First-principles data

## one F atom on free-standing monovacancy (V_C) graphene
r²SCAN+rVV10 results
remark: only between two bound sites, not for getting free
zero-point correction to the barrier to pass through the sheet from where it lands: -0.02 eV

## single sulfur atom on an unsupported h-BN monolayer missing one nitrogen atom, the relaxed defect's two sides differ, and one is called the upper
r²SCAN+rVV10 results
remark: only between two bound sites, not for getting free; leaving the opening costs more
zero-point correction to the barrier to pass through the sheet from where it lands (from above): 0.01 eV

## atomic Br (one atom) on free-standing graphene with a single-ring hexavacancy lined by 6 N atoms in place of its rim carbons
r²SCAN+rVV10 results
remark: may not be converged; the atom probably desorbs more easily than it passes
zero-point correction to the barrier to pass through the sheet from where it lands: 0.00 eV

## one H atom on free-standing monolayer h-BN with a four-atom hole (one N and its three neighbours) whose 6 rim atoms are replaced by O
r²SCAN+rVV10 results
zero-point correction to the barrier to pass through the sheet from where it lands: 0.04 eV

## pristine free-standing h-BN monolayer with one Cl atom on its surface
r²SCAN+rVV10 results
remark: bonds of the sheet break open; the atom probably desorbs more easily than it passes
zero-point correction to the barrier to pass through the sheet from where it lands: 0.03 eV